r2SCAN predicts that La on Zr's site in ZrSiO4 [I41/amd] (net spin 2 μB at charge +1 and 1 μB at charge 0) (remark: less sure for a partly filled level; one charge would lose its carrier to a band; depends on the cell's size; such energies were too low in their lab check) has a vertical emission energy for radiative electron capture at charge state +1 of 5.03 eV and a vertical hole photoionization energy of the defect in charge state +1 of 0.20 eV. ωB97M-V with measured sublimation enthalpies and rev-vdW-DF2's formation energy of the solid predicts that the reaction Ti(N(CH3)2)4(g) + SiH4(g) → TiSi(s) + 4 CH3NCH2(g) + 4 H2(g) (remark: this method missed its lab check) has an enthalpy of reaction at 298 K of 3.63 eV. TASK predicts that a Si vacancy near the interface of nitrided SiO2 on the polar faces of 4H-SiC (3.2 Å into the 4H-SiC from interface 1, the Si face, (0001), of 4H-SiC against nitrided SiO2) (remark: one site in one model; the defect moves or rebonds away from this site; a broken-symmetry spin state; the same calculation in HSE06 missed its lab check) has a (0/-2) charge transition level above the VBM of 4H-SiC of 1.37 eV. transition-state theory on rev-vdW-DF2//r²SCAN+rVV10 predicts that the reaction O-Pd(acac)* + H2 → O-PdH* + Hacac (co-reactant's ligand exchange; following O-H* + Pd(acac)2 → O-Pd(acac)* + Hacac; the grafted Pd is bonded to one O and one OH of the surface) on α-cristobalite SiO2(101) surface with 4.9 single silanol groups/nm² (periodic cell with a 1.63 nm² cross section) (remark: r2SCAN+rVV10 missed its lab check on barriers; the products lie above the transition state) has a log10 of the reaction rate per free site (s⁻¹) from the gas phase at 1 Torr and 100 °C of -10.5, a log10 of the reaction rate per free site (s⁻¹) from the gas phase at 1 Torr and 200 °C of -7.4, a log10 of the reaction rate per free site (s⁻¹) from the gas phase at 1 Torr and 300 °C of -5.5 and a log10 of the reaction rate per free site (s⁻¹) from the gas phase at 1 Torr and 400 °C of -4.1. HSE06-D3(BJ)//r²SCAN+rVV10 predicts that the reaction GaH(g) + H* → GaH2* (insertion in a surface bond) at a surface N atom on H-covered AlN(000-1) (H on three top atoms in four, 1.00 nm² cell) (remark: not checked against measurements) has a ΔE‡ (from the adsorbed state) of 1.41 eV, a transition state energy with respect to the isolated reactants of -0.22 eV and an activation energy for the back reaction of 1.58 eV. r²SCAN on HSE06 geometries gives a tantalum–zirconium defect pair (Ta(Hf)–Zr(Hf)) in baddeleyite-type HfO2 (charge -1, spin 1, about C1 symmetry, nucleus: O with 3 Hf at 2.12 to 2.24 Å and 1 Ta at 2.20 Å, 2.2 Å from the atom with the most spin) (remark: in a test radical the isotropic part was over 25% off the all-electron value) an isotropic hyperfine parameter a for ¹⁷O of -2.15 MHz and an anisotropic part b of the ¹⁷O hyperfine interaction (A∥ = a_iso + 2b) of -2.54 MHz. RPBE predicts that a 3-atom Al cluster on the bare RuO2(110) surface (unreacted on the surface) (remark: the same calculation in r2SCAN+rVV10 missed its lab check; rests on an intact structure that is metastable against reacting with the surface; the slab's magnetism may be an artefact) has a relative energy of the upright or heaped isomer with respect to the flat-lying isomer of 1.05 eV. r²SCAN on HSE06 geometries predicts that a calcium–fluorine defect pair (Ca(Zr)–F(O)) in monoclinic ZrO2 [P21/c, no. 14] (charge 0, spin 1/2, on the O site with 3 Zr at a mean 2.09 Å, about C1 symmetry, nucleus: Zr with 7 O at 2.04 to 2.35 Å, 2.06 Å from the atom with the most spin) (remark: this charge is never the stable one; the isotropic part lacks core polarization; in a test radical the isotropic part was over 25% off the all-electron value) has an axial hyperfine parameter b of ⁹¹Zr (defined by A∥ = a + 2b) of -1.13 MHz. transition-state theory on PBEsol with r²SCAN+rVV10's prefactor predicts that an individual Cr adatom at the Au(111) B-step with triangular microfacets (remark: the same calculation in r2SCAN+rVV10 missed its lab check on barriers) has an edge-diffusion jump rate per path along the base of the step at 25 °C of 5.6e+06 s⁻¹, an edge-diffusion jump rate per path along the base of the step at 100 °C of 7.6e+07 s⁻¹, an edge-diffusion jump rate per path along the base of the step at 250 °C of 1.5e+09 s⁻¹ and an edge-diffusion jump rate per path along the base of the step at 400 °C of 7.5e+09 s⁻¹. harmonic transition-state theory on rev-vdW-DF2 gives the dissociation of adsorbed Zn(C2H5)(acac) into adsorbed Zn(acac) and adsorbed C2H5 on Co(0001) (acac: acetylacetonate) (remark: this method missed its lab check on barriers) a log10 of the backward rate constant in site⁻¹ s⁻¹ at 300 °C and unit coverages of 6.8 and a log10 of the fraction of gas-phase collisions with the surface that lead to reaction at 300 °C of 0.0. ωB97M-V/C-PCM//B3LYP-D4 gives the aqueous Si-N bond cleavage of SiF2-NH within the ring cluster SiF2NH(SiH2NH) (silicon nitride model) by F⁻ (3 additional explicit water molecules, 1 M etchant, associative mechanism) (remark: this method missed its lab check; no saddle was found, so a constrained structure stands in for it) a Gibbs free energy of TS3 (Si-N bond cleavage) relative to the separated reactants at 25 °C of 2.8 kJ/mol. r2SCAN gives an NbOI2-type monolayer of NbOClBr (Cl and Br on alternate bridges, with the metals paired across Cl) (in a form with the cell's two metals shifted opposite ways, on the polar form's lattice) (remark: not checked against measurements) an energy change on going from the polar form to this one of 10.10 meV per 8-atom cell. HSE06 on r²SCAN+rVV10 geometries gives antipolar orthorhombic (Pbca) HfO2 with Se on 3.12% of the anion sites (unstrained Hf32O62Se2 supercell) (remark: not checked against measurements) a total energy relative to the ferroelectric orthorhombic phase (Pca21) of -19.6 meV per formula unit. rev-vdW-DF2 gives Ru(cyclo[C(CH2CH2)CHCHCHCH]) adsorbed on Al/Ru-terminated RuAl(110) a r_max(Ru–C), adsorbate-internal bonds of 2.29 Å. HSE06 (relaxed in HSE06) gives interstitial N2 in a-InGaZnO4 (cooling rate 270 K/ps) (remark: a learned potential made the glass; not checked against measurements; a lower hop is often missed; one hop doesn't show how mobile it is) a std. dev. among sites neighboring voids of the lowest single-hop Ea for N2 migration (charge 0) of 0.97 eV. r²SCAN+rVV10 gives the reaction Ag(PMe3)* + Cl* → Ag vacancy + AgCl(PMe3)(g) at a top Ag atom (originally bonded to 4 Cl) on (100) facet of AgCl (lateral cell area of 1.81 nm²) (remark: not checked against measurements; the whole slab distorted, so it may not be the real surface) an energy cost of releasing the etch product from the surface into the gas phase of 2.40 eV.